MgLa2TiO6 [C2/m] (+1.2% uniaxial strain along [001]) was studied in DFT (PBEsol), where its E_strain equals 1.413 meV per atom and its uniaxial stress (tension positive) equals 3.163 GPa.
Within r2SCAN meta-GGA, NaCl-type SrO (+1% uniaxial strain along [110], other dimensions held) is found to have an E_strain of 0.780 meV per atom and a uniaxial stress (tension positive) of 1.688 GPa.
Within mBEEF, InBN2 [P-4m2, No. 115] (+3% uniaxial strain along [001], other dimensions held) is found to have an E_strain of 11.00 meV per atom and a uniaxial stress (tension positive) of 12.37 GPa.
ZnPbSn2P3Sb [P1, No. 1] (-1% biaxial strain in the (100) plane) was studied in r2SCAN meta-GGA, where its E_strain equals 0.791 meV per atom and its mean in-plane stress (negative in compression) equals -0.464 GPa.
ordered In0.2Al0.8Sb [Imm2, No. 44] (+1.5% biaxial strain in the (001) plane) was studied in PET-OMAD-S (machine-learned potential), where its E_strain equals 3.014 meV per atom and its mean in-plane stress (negative in compression) equals 1.057 GPa.
Within SevenNet-0 (machine-learned potential), wurtzite-stannite Cu2CdSiS4 (+0.75% uniaxial strain along [010]) is found to have an E_strain of 0.205 meV per atom and a uniaxial stress (tension positive) of 0.445 GPa.
Within DFT (PBEsol), KAgZn3O4 (potassium silver zinc oxide) [Cm, No. 8] (+1.6% biaxial strain in the (010) plane) is found to have an E_strain of 3.151 meV per atom and a mean in-plane stress (negative in compression) of 2.325 GPa.
Within MACE-MPA-0 (machine-learned potential), B2AsN [P-4m2, No. 115] (+1.5% biaxial strain in the (001) plane, other dimensions held) (remark: doubtful: it relaxed to a cell whose proportions differ from the given one's by over 8%) is found to have an E_strain of 5.405 meV per atom and a mean in-plane stress (negative in compression) of 5.892 GPa.
Sr2RuH6 [Fm-3m] (+2% biaxial strain in the (001) plane) was studied in DFT (PBEsol), where its E_strain equals 3.437 meV per atom and its mean in-plane stress (negative in compression) equals 2.276 GPa.
BeZnS2 (beryllium zinc sulfide) [P-4m2, No. 115] (+3% uniaxial strain along [001]) was studied in PET-OMat-S (machine-learned potential), where its E_strain equals 4.074 meV per atom and its uniaxial stress (tension positive) equals 2.619 GPa.
AgNCO [P2_1/m, No. 11] (-3% uniaxial strain along [100]) was studied in PET-MAD-S 1.6+D3(BJ) (machine-learned potential), where its E_strain equals 1.210 meV per atom and its uniaxial stress (tension positive) equals -0.957 GPa.
GeSi5C5Sn [P3m1, No. 156] (+1.6% biaxial strain in the (0001) plane, other dimensions held) was studied in PET-MAD-S 1.6 (machine-learned potential), where its E_strain equals 7.726 meV per atom and its mean in-plane stress (negative in compression) equals 5.948 GPa.
HfZrSnS6 [Cm] (-1% biaxial strain in the (001) plane) was studied in vdW-DF3-opt1, where its E_strain equals 2.213 meV per atom and its mean in-plane stress (negative in compression) equals -1.572 GPa.
rock-salt CaTe (-1.2% biaxial strain in the (001) plane) was studied in PET-OMat-S (machine-learned potential), where its E_strain equals 2.896 meV per atom and its mean in-plane stress (negative in compression) equals -1.209 GPa.
SrO2 (strontium oxide) [Immm, No. 71] (+2% uniaxial strain along [100], other dimensions held) was studied in r2SCAN meta-GGA, where its E_strain equals 2.179 meV per atom and its uniaxial stress (tension positive) equals 2.622 GPa.
Within r2SCAN meta-GGA, delafossite LaCuO2 (-1.2% biaxial strain in the (0001) plane) is found to have an E_strain of 2.821 meV per atom and a mean in-plane stress (negative in compression) of -2.110 GPa.
Within PET-OMat-S (machine-learned potential), VTi2SiC4 [P3m1, No. 156] (-1% uniaxial strain along [11-20]) is found to have an E_strain of 0.772 meV per atom and a uniaxial stress (tension positive) of -2.088 GPa.
stannite Cu2HgGeS4 (-0.75% uniaxial strain along [110]) was studied in MACE-MPA-0 (machine-learned potential), where its E_strain equals 0.260 meV per atom and its uniaxial stress (tension positive) equals -0.534 GPa.
Within CHGNet 0.3.0 (machine-learned potential), ordered PbSe0.5Te0.5 [R-3m, No. 166] (-3% biaxial strain in the (0001) plane) is found to have an E_strain of 3.577 meV per atom and a mean in-plane stress (negative in compression) of -0.651 GPa.
rhombohedral V2O3 (-3% biaxial strain in the (10-10) plane, other dimensions held) was studied in MACE-MPA-0 (machine-learned potential), where its E_strain equals 26.21 meV per atom and its mean in-plane stress (negative in compression) equals -14.31 GPa.
Within r2SCAN meta-GGA, ordered Cs0.4Li0.6At [C2/m, No. 12] (+1.2% biaxial strain in the (100) plane) is found to have an E_strain of 0.533 meV per atom and a mean in-plane stress (negative in compression) of 0.165 GPa.
Within AM05, Na2LiRhH6 [P-3m1] (+0.8% biaxial strain in the (0001) plane) is found to have an E_strain of 0.158 meV per atom and a mean in-plane stress (negative in compression) of 0.431 GPa.
Within DFT (PBEsol), intermetallic TaAu [P4/nmm, No. 129] (-2.4% uniaxial strain along [100]) (remark: doubtful) is found to have an E_strain of 7.126 meV per atom.
intermetallic NiSn4 [I4/mmm, No. 139] (-2.4% biaxial strain in the (001) plane) was studied in HSE06 hybrid DFT (remark: doubtful), where its E_strain equals 15.36 meV per atom.